Simulation summary

When neutral Ge_Si (site 3 of 3) in monoclinic Ge7Si3 [Cm, #8] (30-atom simulation cell, Si-rich chemical potentials) is calculated with DFT (PBE) (remark: doubtful: it includes the strain energy of another functional's geometry), the E_f is -0.04 eV.

We ran DFT (PBE) on a 2D slab of hexagonal WSeTe [P63mc, #186] (number of layers: 2) (remark: doubtful) and found that its EA is 4.56 eV.

We ran DFT (PBEsol) on neutral Cu_i in rhombohedral tin carbide [R3m, #160] (32 atoms per supercell) and found that its displacement d_max of the most displaced host atom is 0.125 angstrom.

We ran r2SCAN meta-GGA on Mn_Mo in monoclinic molybdenum monoboride [C2/c, #15] (on 1 of 14 sublattice sites) and found that its substitution energy E_sub is 0.29 eV.

When rhombohedral FeScCl6 [R3, #146] is calculated with LAK, the magnetic moment is 0.62 Bohr magnetons per atom.

We ran DFT (PBEsol) on a 2D slab of hexagonal indium monosulfide [P63/mmc, #194] (number of layers: 2) and found that its EA is 4.76 eV.

We ran MACE-MPA-0 (machine-learned potential) on tetragonal Zn4MgO5 [I-4, #82] and found that its atomic volume is 12.4 Å³/atom.

We ran DFT (PBEsol) on the (111) facet of gold (14.2 Å thick film) and found that its surface energy per unit area is 0.99 J m⁻². In the lab, Au (fcc, Fm-3m) shows a mean surface energy of 1.4 J/m².